DFT results

ordered ScTe0.5Se0.5(11-20) surface in #187 (t_film = 9.7 Å) was studied in r2SCAN+SOC, where its N(E) within ~0.2 eV of EF equals 0.709 states/eV per atom.
Within MGGAC, Mo2WVSi8(010) surface in #35 (t_film = 7.8 Å) is found to have a N(E) within ~0.2 eV of EF of 0.480 states/eV per atom.